First-principles data

We ran LDA + Kubo-Greenwood on PBEsol geometries on the amorphous phase of W80C20 (quenched from the melt, no thermal motion) (remark: the same calculation in r2SCAN missed its lab check on glasses; a learned potential made the glass) and found that its residual resistivity is 139 μΩ cm.
When the TiBr4 + Al(CH3)3 → Ti(CH3)Br3 + Al(CH3)2Br ligand-exchange transition state in the gas phase (step 2 of 2 along the singlet reaction coordinate) is calculated with ωB97X-D3(BJ), the Ti-Br distance (bond that the reaction breaks) is 2.77 Å, the Ti-Br Mayer bond order (bond that the reaction breaks) is 0.45, the Al-C distance (bond that the reaction breaks) is 2.48 Å, the Al-C Mayer bond order (bond that the reaction breaks) is 0.23, the Ti-C distance (bond that the reaction forms) is 2.11 Å and the Ti-C Mayer bond order (bond that the reaction forms) is 1.04.
When the gas-phase reaction CHCCHCHCCH → CHCCHCCCH + H is calculated with r²SCAN+rVV10//PBE0-D3(BJ), the reaction enthalpy at 298 K is 392.2 kJ/mol.
We ran r²SCAN+rVV10 on tetragonal-phase ZrO2 with space group P42/nmc (in-plane cell vectors of the polar phase's (011) plane scaled by -2% biaxial strain, own orientation of lowest energy) and found that its density is 6.182 g/cm³ and its effective polar phonon frequency is 194 cm-1.
When gaseous Cu(hfac)2(NHMe2) (hfac: hexafluoroacetylacetonato) is calculated with PBE0-D3(BJ), the shortest Cu-O distance (centre to ligand) is 1.940 Å, the longest Cu-O distance (centre to ligand) is 2.187 Å, the Cu-N distance (centre to ligand) is 2.018 Å, the intrinsic atomic orbital charge on the central Cu is 1.29 e and the Bader charge on the central Cu is 1.26 e.
When Be-doped wurtzite Al0.67Sc0.33N with 12.5% cation substitution and compensating N vacancies on 4.17% of N sites (no applied stress, one SQS realization with cell contents Al26Sc16Be6N46, uniformly poled (one domain)) is calculated with r²SCAN+rVV10 (remark: not checked against measurements), the elastic constant C11 is 271 GPa, the elastic constant C12 is 141 GPa, the elastic constant C13 is 120 GPa, the elastic constant C33 is 178 GPa and the elastic constant C44 is 96 GPa.
When V_Ge near the interface of Si0.5Ge0.5 grown pseudomorphically on Si(001) (distance into Si0.5Ge0.5 from interface 1: 0.7 Å, first coordination shell of 1 Ge and 3 Si) is calculated with HSE06 (remark: one site in one model; a nearby site is lower; a lower state of another sort isn't counted; includes a wider rearrangement of the stack; this method missed its lab check), the transition level above valence band of Si (-1/-2) is 1.00 eV and the transition level below conduction band of Si (-1/-2) is 0.13 eV.
We ran r2SCAN on an H atom (neighbours Ga at 1.65 Å (which has 3 O), Zn at 1.72 Å (3 O); nearest O at 2.79 and 2.80 Å) at an O vacancy holding one H (charge -1; as H on metal; the missing O was bonded to 2 Ga and 1 Zn; nearest metals Ga at 1.8 Å, Zn at 1.9 Å, Ga at 2.7 Å, Ga at 3.1 Å and Ga at 3.4 Å) in amorphous phase of In-Ga-Zn-O with 1:1:4 cation stoichiometry (remark: such values missed their lab check, which had only other elements; a learned potential made the glass; it may ionize in a larger cell; metals trap two of the electrons, and in HSE06 such forms are almost never as stable as charge +1) and found that its quadrupole coupling C_Q of ²H is 0.083 MHz and its field-gradient asymmetry η is 0.18.
When an adlayer of Cp on Ru/Si-terminated CsCl-type RuSi(110) (supercell area of 1.7 nm²) is calculated with rev-vdW-DF2, the work function (0.6 per nm²) is 4.63 eV, the mean Bader charge per adsorbate (0.6 per nm²) is -0.67 e, the work function (1.2 per nm²) is 4.28 eV, the mean Bader charge per adsorbate (1.2 per nm²) is -0.73 e, the work function (1.8 per nm²) is 4.09 eV and the mean Bader charge per adsorbate (1.8 per nm²) is -0.60 e.
When the reaction SiMe3(NMe2) → C5H14NSi* + H* (by C-H scission; SiMe3(NMe2) = (dimethylamino)trimethylsilane) on disordered RuO2 layer on Ru(0001), with 3.8 OH per nm² (a model of ruthenium's native oxide) (A = 1.57 nm², P = 10 Pa) is calculated with transition-state theory on optB88-vdW//r²SCAN+rVV10 (remark: r2SCAN+rVV10 missed its lab check on sticking probabilities; a by-product's leaving isn't counted; includes a change of the surface's moments; includes a rearrangement of the surface; its electronic state is in doubt; one patch of a glass that a learned potential made; with estimated vibrations), the log10 of the net rate per site in s⁻¹, ignoring competing reactions (150 °C) is 0.9, the log10 of the net rate per site in s⁻¹, ignoring competing reactions (250 °C) is 1.2, the log10 of the net rate per site in s⁻¹, ignoring competing reactions (350 °C) is 0.9 and the log10 of the net rate per site in s⁻¹, ignoring competing reactions (450 °C) is 0.1.
When an adlayer of atomic Cl on Mo(321) (1.11 nm² cell) is calculated with rev-vdW-DF2, the mean formation energy per adsorbate (12.6 per nm², against Cl2(g)) is -2.35 eV and the mean formation energy per adsorbate (13.5 per nm², against Cl2(g)) is -2.22 eV.
We ran scalar-relativistic Hartree-Fock on the sodium–selenium neutral-atom pair in isolation (lowest-energy electronic solution found, vs. two non-interacting atoms) (remark: not checked against measurements) and found that its interaction energy (1.8 Å apart) is 2.798 eV, its interaction energy (2 Å apart) is 0.678 eV and its interaction energy (2.2 Å apart) is -0.619 eV.
When the elementary step CF2O* + * → CFO* + F* on Ir(211) is calculated with r²SCAN+rVV10//rev-vdW-DF2 (remark: the same calculation in rev-vdW-DF2 missed its lab check), the activation barrier from the adsorbed reactant is 0.27 eV and the energy of the transition state relative to the gas-phase reactant is -1.05 eV.
We ran r2SCAN on an In atom (bonded to 5 O; to 6 O without the defect; 2.09 Å from the defect) at an O vacancy (charge +2; the missing O was bonded to 1 In, 1 Ga and 2 Zn; nearest metals Zn at 1.8 Å, In at 2.1 Å, Zn at 2.5 Å, Ga at 2.7 Å and Zn at 3.1 Å) in amorphous In-Ga-Zn oxide (In:Ga:Zn = 2:1:3) (remark: such values missed their lab check, which had only other elements; a learned potential made the glass; includes a lasting rearrangement of the glass) and found that its quadrupole coupling C_Q of ¹¹⁵In is 87 MHz and its field-gradient asymmetry η is 0.20.
We ran scalar-relativistic PBE0 on the bromine–mercury neutral-atom pair in isolation (lowest-energy electronic solution found, vs. two non-interacting atoms) (remark: not checked against measurements) and found that its interaction energy (2.4 Å apart) is -0.871 eV.
When one fluorine atom captured by a single vacancy in tungsten (Pm-3n, #223) (the lowest of the inequivalent W sites, vacancies in equilibrium, under 1 bar each of HF and H2, if no compound forms) is calculated with r2SCAN (remark: not checked against measurements), the log10 of the solubility in F atoms per host atom (100 °C) is -74.1, the log10 of the solubility in F atoms per host atom (400 °C) is -42.8 and the log10 of the solubility in F atoms per host atom (800 °C) is -28.2.
We ran r2SCAN on an O vacancy in the interfacial region between Al2O3 and the As-terminated In0.5Ga0.5As(001) substrate (2.8 Å into the amorphous Al2O3 from interface 1, the upper As-terminated (001) face of In0.5Ga0.5As against Al2O3, at a site bonded to 3 Al) (remark: one site in one model; shallow levels aren't counted) and found that its stable charge across the gap of In0.5Ga0.5As is 0.00 e.
We ran ωB97M-V with measured sublimation enthalpies and rev-vdW-DF2's formation energy of the solid on the reaction 3 Al(CH3CH(CH2)CH3)3(g) + Ti(N(CH3)2)3Cp(g) → Al3Ti(s) + 9 CH3C(CH2)CH3(g) + 3 CH3NCH2(g) + 5/2 C2H4(g) + 7/2 H2(g) (remark: this method missed its lab check) and found that its reaction enthalpy at 298 K is 9.44 eV.
When a freestanding 0.57 nm (110) film of copper dialuminide (I4/mcm, #140) (5-layer slab, Al-terminated on both sides, outermost Al–Al interlayer spacing 1.35 Å before relaxation, ordered O adlayer on the top surface at 4.9 atoms/nm², transport along [001] at 300 K) is calculated with RPBE on rescaled r²SCAN geometries (remark: not checked against measurements), the ballistic conductance per width is 3.22 G₀/nm, the ballistic conductance per cross-sectional area is 0.433 ×10¹⁵ S/m², the ratio to the bulk's ballistic conductance per area is 0.383, the ratio to the bulk's conductivity (at the same constant relaxation time) is 0.246 and the ratio to the clean film's ballistic conductance (along the same crystal direction) is 0.485.
We ran r²SCAN+rVV10 on tetragonal (P42/nmc) Hf0.5Zr0.5O2 with Al on 3.12% of the cation sites, Y on 3.12% of the cation sites and compensating vacancies on 1.56% of the O sites (stress-free, one quasi-random Hf15Zr15AlYO63 cell) (remark: the tetragonal cell is distorted, and is tetragonal only on average) and found that its mean Born effective charge of Al is 3.18 e, its mean Born effective charge of Hf is 5.22 e, its mean Born effective charge of Zr is 5.34 e, its mean Born effective charge of Y is 3.97 e and its mean Born effective charge of O is -2.63 e.
We ran HSE06 on r²SCAN geometries on a Zn atom (bonded to 3 O and 1 H; to 3 O without the defect; 1.89 Å from the defect) at an O vacancy holding two H (charge 0; as two H on metals; the missing O was bonded to 2 In and 1 Ga; nearest metals Ga at 1.8 Å, In at 2.3 Å, Zn at 2.8 Å, In at 2.9 Å and Zn at 3.5 Å) in amorphous InGaZnO4 (cooled at 270 K/ps) (remark: such values missed their lab check; a learned potential made the glass; includes a lasting rearrangement of the glass) and found that its quadrupole coupling C_Q of ⁶⁷Zn is 44.5 MHz.
We ran r2SCAN on one additional Li atom in a densified amorphous SiO2 network (total cell charge 0, mean over cells of the lowest-energy site) (remark: not checked against measurements; the glass is a bond-switching model; charge or spin leaves the guest in some cells) and found that its solution energy (against bulk Li) is 0.17 eV and its solution energy (against a free Li atom) is -1.40 eV.
When pseudomorphic Fe on Os(0001) (1 monolayer) is calculated with r²SCAN+rVV10, the work function is 4.68 eV, the shortest distance from the first layer to substrate Os is 2.55 Å, the Bader charge per atom of the first layer is 0.21 e, the magnitude of the top layer's Hirshfeld spin moment per atom is 3.05 μB and the top layer's d-band centre relative to the Fermi level is -1.41 eV.
When a cluster of 2 Ru atoms on Si(100)-(2×1) whose dimers each bear one NH2 group and one H atom, with the NH2 groups confined to one side of the row (lowest energy found, reactions with the surface allowed) is calculated with HSE06+D3(BJ)//r²SCAN+rVV10 (remark: the same calculation in r2SCAN+rVV10 missed its lab check; may include a change of the surface itself; an atom lies within the surface; it reacts with the surface, and a lower structure may well be missing; the program warned about an electronic state), the binding energy per atom against isolated adatoms (positive if bound) is 0.15 eV.
When one Kr atom in amorphous Si3N4 (at one cell's lowest site, centred 2.68 Å from the nearest atom of the undisturbed glass, closest contact Kr to Si 2.77 Å, at rest) is calculated with r²SCAN+rVV10 (remark: a learned potential made the glass), the harmonic wavenumber of the guest with the glass held still (highest mode) is 190 cm-1, the harmonic wavenumber of the guest with the glass held still (2nd highest mode) is 160 cm-1 and the harmonic wavenumber of the guest with the glass held still (3rd highest mode) is 90 cm-1.
When the reaction Hf(NMe2)4 → C8H23HfN4* + H* (by C-H scission, on the surface's metal atoms; Hf(NMe2)4 = tetrakis(dimethylamido)hafnium) at a full inhibitor layer of pyridine (bound by pyridine → C5H4N* + ½ H2; 4.5 per nm²), less one molecule per cell, on TiN (100), bare (surface cell area 1.78 nm²) is calculated with rev-vdW-DF2//r²SCAN+rVV10 (remark: not checked against measurements), the reaction energy (from the separated reactants to the adsorbed products) is 1.75 eV.
We ran r2SCAN on a native O interstitial (O(i)) in ferroelectric orthorhombic hafnium oxide (lowest-energy configuration for each charge state) (remark: not checked against measurements) and found that its relaxation volume (charge 0) is 6.7 Å³, its slope of the formation energy with tensile biaxial strain in the (001) plane (charge 0) is -44 meV/% and its slope of the formation energy with tensile strain under uniaxial stress along [100] (charge 0) is -19 meV/%.
We ran RPBE on r²SCAN geometries on Mn impurity in ditantalum nitride (P-31m, #162) (chemical-potential range limited by precipitation of the pure elements or by vacancies forming spontaneously, without other compounds as competing phases) (remark: the same calculation in r2SCAN missed its lab check) and found that its equilibrium activation energy of diffusion by Ta vacancies, from its most stable site (Ta-rich) is 5.10 eV and its equilibrium activation energy of diffusion by Ta vacancies, from its most stable site (N-rich) is 3.93 eV.
We ran r2SCAN on boron-doped wurtzite Al0.67Sc0.33N (8.33% of cation sites) ((0001) film, εxx = εyy = 0%, single SQS cell (Al28Sc16B4N48)) (remark: not checked against measurements) and found that its static permittivity perpendicular to c (at fixed strain) is 10.13 and its static permittivity along c (at fixed strain) is 16.50.
We ran a collision-limit estimate on ωB97M-V//PBE0-D3(BJ) on the gas-phase reaction AlCl2(OtBu) → AlCl2 + OtBu (remark: not checked against measurements) and found that its log10 of an upper bound on the high-pressure rate constant in s⁻¹ (200 °C) is -33.8, its log10 of an upper bound on the high-pressure rate constant in s⁻¹ (300 °C) is -24.4 and its log10 of an upper bound on the high-pressure rate constant in s⁻¹ (400 °C) is -17.9.
We ran r²SCAN-D4/SMD//B3LYP-D4 with no outer waters on [Ru(H2O)6]3+ + C5H10NO2S- = [Ru(C5H10NO2S)(H2O)3]2+ + 3 H2O (aqueous) (ligand, in any protonation state: L-methioninate) (remark: the same calculation in ωB97M-V/SMD missed its lab check; the method's mean absolute error on like measurements is 8.8 log units) and found that its log10 of the binding constant at 25 °C is 41.9.
When Pd migration along the Σ5 (310)[001] symmetric tilt grain boundary in fcc Au is calculated with PBEsol (remark: the same calculation in r2SCAN missed its lab check), the energy of the substitutional Pd above the most stable state of Pd there is 0.00 eV and the energy of the pair of substitutional Pd and a vacancy on Au sites above the most stable state of Pd there is 0.18 eV.